DFT results

formula, symmetry, case, theory, result
tetragonal Cr8NbTa3, P-4m2, -, DFT-r2SCAN, "density of states within about 0.4 eV of the Fermi energy 0.976 states/eV per atom; E_mix (ref. TaCr2 and NbCr2, both Fd-3m) -0.255 meV/atom"
NiAs-type TiS, -, "Br_S center, on 1 of 18 sublattice sites", DFT-HSE06, density of states within about 0.4 eV of the Fermi energy 0.400 states/eV per atom
trigonal Al2CuAg3, P3m1, "Zn_Al center (site 2 of 2), on 1 of 8 sublattice sites", HSE12s, density of states within about 0.4 eV of the Fermi energy 0.229 states/eV per atom
hexagonal InY3O, P63/mmc, "La_Y center, 16.7% La-doped", AM05, density of states within about 0.4 eV of the Fermi energy 0.842 states/eV per atom
trigonal Bi3Sn3Cu5Au, P3m1, "neutral Au_i center, 36-atom host supercell", vdW-DF-C09, density of states within about 0.4 eV of the Fermi energy 0.375 states/eV per atom
CaMg4Rh, Pmma, "neutral Mg vacancy (5-fold site), 24-atom cell", r2SCAN+SOC, density of states within about 0.4 eV of the Fermi energy 0.503 states/eV per atom
Ti3NbCo8, Cm, "Ag substituting for Ti (next to 12 Co and 4 Ti), 1 in 9", r2SCAN+SOC, density of states within about 0.4 eV of the Fermi energy 1.317 states/eV per atom
MoRu4Al3, I4/mmm, "neutral Ru-on-Mo antisite, 32-atom cell", HISS, density of states within about 0.4 eV of the Fermi energy 0.282 states/eV per atom
Pt12Si3Ge, P-42m, -, MS-B86bl, density of states within about 0.4 eV of the Fermi energy 0.400 states/eV per atom
SrNiSn3, I4mm, "Ca substituting for Sr, 1 in 5", r2SCAN+SOC, density of states within about 0.4 eV of the Fermi energy 0.332 states/eV per atom
orthorhombic Al3Pt, Pnma, -, r2SCAN+rVV10, density of states within about 0.4 eV of the Fermi energy 0.222 states/eV per atom
Mg2PtPd, Cmmm, "Au substituting for Pt, 1 in 8", DFT-HSE06, density of states within about 0.4 eV of the Fermi energy 0.214 states/eV per atom